At the DFT (r2SCAN) level, a neutral Si vacancy defect in Zr₄SiC₂ in P2₁/m, No. 11 (28-atom cell, chemical potentials of the pure elements) shows a formation energy of 2.89 eV.
According to DFT (PBEsol), a neutral S vacancy (site 2 of 2) in TiS2 in I4/m (36-atom cell, S-rich) (remark: doubtful) has a formation energy of 2.01 eV.
At the DFT (PBEsol) level, a neutral W-on-Ti antisite in TiWAlC in P6̄m2, No. 187 (32-atom cell, chemical potentials of the pure elements) shows a formation energy of 1.39 eV.
At the DFT (LDA) level, a neutral Al-on-B antisite (site 1 of 3) in Ga3Al2B3P8 in P222 (32-atom cell, from the pure elements) (remark: doubtful: it includes the strain energy of another functional's geometry) shows a formation energy of -1.87 eV.
At the r2SCAN+SOC level, a neutral Ta-on-Hf antisite (site 2 of 3) in Hf₅Ta₂C₇ in P1̄, No. 2 (28-atom cell, chemical potentials of the pure elements) (remark: doubtful: it includes the strain energy of another functional's geometry) shows a formation energy of 0.85 eV.
According to MS1, a neutral Si-on-Au antisite in SrAuSi in P63/mmc (24-atom cell, from the pure elements) (remark: doubtful: it includes the strain energy of another functional's geometry) has a formation energy of 0.27 eV.
At the DFT (LDA) level, a neutral Te-on-Cd antisite (site 1 of 4) in Cd6SSe2Te3 in Pmm2 (24-atom cell, from the pure elements) (remark: doubtful: it includes the strain energy of another functional's geometry) shows a formation energy of 2.15 eV.
At the DFT (r2SCAN) level, a neutral Rh vacancy in CaPdRhGe2 in I-4m2 (25-atom cell, from the pure elements) shows a formation energy of 1.52 eV.
At the hybrid DFT (HSE06) level, a neutral Se vacancy defect (site 3 of 4) in K₂B₂Se₇ in P1̄, No. 2 (44-atom cell, chemical potentials of the pure elements) shows a formation energy of 0.69 eV.
According to BEEF-vdW, neutral H in an interstitial position in SrMg₂Pd in Cmcm, No. 63 (32-atom cell, chemical potentials of the pure elements) (remark: doubtful: it includes the strain energy of another functional's geometry) has a formation energy of -0.27 eV.
According to hybrid DFT (HSE06), a neutral As-on-Ga antisite (site 1 of 2) in InGa3As4 in Pmm2 (32-atom cell, from the pure elements) (remark: doubtful: it includes the strain energy of another functional's geometry) has a formation energy of 2.46 eV.
At the hybrid DFT (HSE06) level, a neutral Ag-on-In antisite in Mg₃AgIn in Pm3̄m, No. 221 (30-atom cell, chemical potentials of the pure elements) (remark: doubtful: it includes the strain energy of another functional's geometry) shows a formation energy of -0.37 eV.
At the DFT (LDA) level, a neutral Se vacancy (site 3 of 4) in SnGeSe4 in Pc (36-atom cell, from the pure elements) (remark: doubtful: it includes the strain energy of another functional's geometry) shows a formation energy of 1.16 eV.
At the SCAN level, a neutral Si-on-Ni antisite in Mg2Ni3Si in R-3m (24-atom cell, from the pure elements) (remark: doubtful: it includes the strain energy of another functional's geometry) shows a formation energy of 0.55 eV.
At the hybrid DFT (HSE06) level, neutral H in an interstitial position in BaCaZnIn in F4̄3m, No. 216 (32-atom cell, chemical potentials of the pure elements) (remark: doubtful: it includes the strain energy of another functional's geometry) shows a formation energy of -0.20 eV.
According to hybrid DFT (HSE06), the neutral Ba self-interstitial in Ba₅Ge₂Bi in I4/mcm, No. 140 (32-atom cell, chemical potentials of the pure elements) (remark: doubtful: it includes the strain energy of another functional's geometry) has a formation energy of 2.08 eV.
According to DFT (r2SCAN), a neutral Au vacancy defect (next to 7 Au, 3 In and 2 Pd) in PdAu₄In in C2/m, No. 12 (36-atom cell, chemical potentials of the pure elements) has a formation energy of 0.42 eV.
According to PET-OMat-S (machine-learned potential), a neutral Ga vacancy defect in In₂GaPAs₂ in P1, No. 1 (36-atom cell, chemical potentials of the pure elements) has a formation energy of 3.19 eV.
According to DFT (r2SCAN), a neutral Zn vacancy defect in MgZnO₂ in P6₃mc, No. 186 (32-atom cell, chemical potentials of the pure elements) has a formation energy of 6.27 eV.
At the DFT (LDA) level, a neutral Ba vacancy in BaScAuSe3 in P21/m (24-atom cell, from the pure elements) (remark: doubtful: it includes the strain energy of another functional's geometry) shows a formation energy of 5.24 eV.
At the MACE-MPA-0 (machine-learned potential) level, a neutral Rb vacancy in Rb2HfClBr5 in I4mm (36-atom cell, from the pure elements) (remark: doubtful: the cell's symmetry or starting geometry may have kept it from a lower structure) shows a formation energy of 3.09 eV.
According to DFT (PBEsol), a neutral Si-on-Ge antisite in GeSiC in P3̄m1, No. 164 (24-atom cell, chemical potentials of the pure elements) has a formation energy of -0.49 eV.
At the hybrid DFT (HSE06) level, a neutral Pt vacancy defect in Ta₆PtSn in Pm3̄, No. 200 (32-atom cell, chemical potentials of the pure elements) (remark: doubtful: it includes the strain energy of another functional's geometry) shows a formation energy of 5.79 eV.
According to DFT (LDA), a neutral Ag vacancy defect in AgF₂H in R3̄m, No. 166 (32-atom cell, chemical potentials of the pure elements) (remark: doubtful: it includes the strain energy of another functional's geometry) has a formation energy of 0.20 eV.